Crystal	Symmetry	Case	Functional	Remark	Result
initially bare Si(100), with buckled dimers (p(2×2)), then modified (added Cl: 3.4 per nm²)	-	recoil ejection of SiCl from the surface, kick along the outward normal to the group SiCl as a whole, which has 3 Si-Si bonds to the surface and whose Si lies 1.94 Å below the highest atom, 1.18 nm² cell at 0 K	r2SCAN	Bader's method divides the host's own bonds unreliably	Bader charge of the kicked Si (before the kick) 0.73 e; mean Bader charge of the Si bonded to it (before the kick) 0.18 e
gas-phase dissociative ionization e⁻ + MoO2Cl(OtBu) → MoOCl(OtBu)⁺ + O + 2 e⁻	-	-	r2SCAN-D4//ωB97X-D3(BJ)	not checked against measurements	thermochemical threshold energy at 0 K 14.28 eV
wurtzite GaN	P63mc	Sn on Ga's site next to a vacancy of Ga, net spin 3 μB at charge +1 and 2 μB at charge 0	DD-r2SCAN	the spin is unsure; such values missed their lab check	relaxation energy (charge +1, from the geometry of charge 0) 0.64 eV; Huang Rhys factor (charge +1, from the geometry of charge 0) 17; effective phonon energy (charge +1, along the +1/0 configuration coordinate) 33 meV; relaxation energy (charge 0, from the geometry of charge +1) 0.64 eV; Huang Rhys factor (charge 0, from the geometry of charge +1) 16; effective phonon energy (charge 0, along the +1/0 configuration coordinate) 34 meV
the gas-phase dissociative ionization e⁻ + disilazane → NSi2H6 + H⁺ + 2 e⁻	-	-	PBE0-D3(BJ)//ωB97X-D3(BJ)	not checked against measurements	thermochemical threshold energy at 0 K 18.15 eV
gaseous Ni(C2H4)⁻	-	doublet, anion of: (ethylene)nickel	ωB97X-D3(BJ)	more diffuse functions might bind the anion more	zero-point energy 1.409 eV; lowest harmonic wavenumber 453 cm-1; highest harmonic wavenumber 3152 cm-1
InAs (F-43m) with Mg on 1.56% of the In sites (2.8×10²⁰ cm⁻³)	-	periodic array of neutral dopants, at the undoped r2SCAN+rVV10 lattice, no spin-orbit coupling	r2SCAN	not checked against measurements	Fermi level below the valence band edge 0.112 eV; Fermi level below the conduction band edge 0.275 eV
aqueous cleavage of the Si-O bond of Si(CH2Cl)(OH)2-OSiH3 (a cluster model of a low-k film or a silane's monolayer) by water (helped by H3PO4)	-	3 additional explicit water molecules, 1 M etchant, associative mechanism	ωB97M-V/SMD//B3LYP-D4	this method missed its lab check; in ωB97M-V/SMD it lies below a neighboring minimum, so is no barrier from that side	Gibbs energy of the first transition state relative to the separated reactants (Si-O forms and H transfer, 25 °C) 85.1 kJ/mol; Gibbs energy of the second transition state relative to the separated reactants (Si-O breaks and H transfer, 25 °C) 89.6 kJ/mol
amorphous Ga2O3	-	Ga atom (neighbours O at 1.89, 1.93, 1.94 and 1.99 Å; H at 1.62 Å; nearest metal Ga at 2.78 Å; 1.62 Å from the defect) at an O vacancy holding one H (charge 0; as H on metal; the missing O was bonded to 3 Ga; nearest metals Ga at 1.8 Å, Ga at 2.0 Å, Ga at 2.2 Å, Ga at 3.2 Å and Ga at 3.3 Å)	LAK on r2SCAN geometries	a learned potential made the glass; this form is never the stable one in HSE06	net s spin on the atom (in its PAW sphere) 0.023 electrons; net p spin on the atom (in its PAW sphere) 0.024 electrons; net d spin on the atom (in its PAW sphere) 0.003 electrons
aqueous cleavage of the Zn-O bond of Zn(OH)(H2O)2-OZn(OH)(H2O)2 (a cluster model of an oxide of In, Ga, Zn or Sn, such as IGZO or ITO) by F⁻	-	pathway with the entering group first bound to the metal, at 1 M etchant with 3 more explicit waters	r2SCAN-D4/SMD//B3LYP-D4	this method missed its lab check; the metal has fewer neighbors than in many solids, so may react far more easily than its film; the metal may hold too few waters; ωB97M-V's barriers on metals are below measured ones; forms with a further bridge, which can be much lower, were left out	Gibbs energy barrier at 25 °C (largest rise from the reactants or any minimum reached first) 29.5 kJ/mol; log10 of the Eyring rate per bond in s⁻¹ (25 °C, 1 mol/L of etchant) 7.6
the aqueous cleavage of the Si-F bond of SiH(SiH3)2-F (a cluster model of silicon after a halogen's etch) by acid hydrolysis with H3O⁺	-	3 further explicit waters, etchant at 1 mol/L, an alternative to the lowest path found, direct path with no adduct	ωB97M-V/SMD//B3LYP-D4	this method missed its lab check; rough, as a constrained structure stands in for a saddle; probably too high, as the hydronium must stay beside the bond	Gibbs energy barrier at 25 °C (largest rise from the reactants or any minimum reached first) 97.6 kJ/mol
gas-phase dissociative ionization e⁻ + PH2(SiMe3) → PH(SiMe3)⁺ (rearranged) + H + 2 e⁻	-	-	r2SCAN-D4//ωB97X-D3(BJ)	not checked against measurements	thermochemical threshold energy at 0 K 10.55 eV
amorphous In-Zn oxide (In:Zn = 5:1)	-	In atom (bonded to 7 O; to 6 O without the defect; 3.19 Å from the defect) at an O vacancy holding one H (charge -1; as H on metal; the missing O was bonded to 3 In; nearest metals In at 1.9 Å, In at 2.0 Å, In at 2.4 Å, In at 2.7 Å and Zn at 4.0 Å)	LAK on r2SCAN geometries	such values missed their lab check, which had only other elements; a learned potential made the glass; the structure isn't a minimum in HSE06; it may ionize in a larger cell; metals trap two of the electrons, and in HSE06 such forms are almost never as stable as charge +1	quadrupole coupling C_Q of ¹¹⁵In 212 MHz
monoclinic ZrO2	P21/c	Hg on Zr's site, net spin 0 μB at charge +2 and 1 μB at charge +1	r2SCAN	the host also self-traps holes; such energies were too low in their lab check	vertical photoionization energy (hole release from charge +2) 1.02 eV
amorphous In-Ga oxide (In:Ga = 1:1)	-	Ga atom (neighbours O at 1.79, 1.85 and 1.86 Å; nearest metal In at 2.93 Å; 1.66 Å from the defect) with the most spin in its sphere at an O vacancy (charge +1; the missing O was bonded to 2 In and 1 Ga; nearest metals Ga at 1.7 Å, In at 1.9 Å, In at 2.7 Å, Ga at 3.1 Å and Ga at 3.3 Å)	LAK on r2SCAN geometries	not checked against measurements; a learned potential made the glass; the isotropic part lacks core polarization; this form is never the stable one in HSE06	isotropic ⁶⁹Ga hyperfine coupling 1206 MHz; principal ⁶⁹Ga hyperfine value (smallest in size) 1140 MHz; principal ⁶⁹Ga hyperfine value (middle in size) 1143 MHz; principal ⁶⁹Ga hyperfine value (largest in size) 1336 MHz
(111) surface of iridium carrying 3.9 Cl per nm² on the terrace	-	etch step *IrCl3 + *Cl → IrCl4(g) (the Ir is an adatom, and takes Cl from the terrace), simulation cell with a 1.02 nm² cross-section parallel to the surface	rev-vdW-DF2//r2SCAN+rVV10	not checked against measurements	activation barrier 0.40 eV; reverse barrier (from the adsorbed products) 0.09 eV
amorphous InGaZnO₄ surface with an OH density of 6.9 nm⁻²	-	reaction MoO2Cl2 → MoO2Cl* + Cl* at a full inhibitor layer of aniline (bound by aniline + OH* → C6H6N* + H2O; 4.3 per nm²), less one molecule per cell,, cell footprint 1.16 nm²	HSE06-D3(BJ)//r2SCAN+rVV10	not checked against measurements; one patch of a glass that a learned potential made; the slab has a lower form	transition-state energy (relative to the separated reactants) -0.07 eV; activation barrier (from the adsorbed state) 1.14 eV; reaction energy (from the separated reactants to the adsorbed products) -0.84 eV